DFT results

formula; case; method; remark; total cross section for ionization by electron impact at 10 eV [Å²]; total cross section for ionization by electron impact at 12 eV [Å²]; total cross section for ionization by electron impact at 15 eV [Å²]; total cross section for ionization by electron impact at 20 eV [Å²]; total cross section for ionization by electron impact at 30 eV [Å²]; total cross section for ionization by electron impact at 50 eV [Å²]
gaseous GeCl3(acac); name: (acetylacetonato)trichlorogermane; binary-encounter-Bethe (BEB) theory on Hartree-Fock orbitals with an ωB97M-V threshold; not checked against measurements; 0.0362; 0.414; 2.57; 7.66; 15.6; 22.8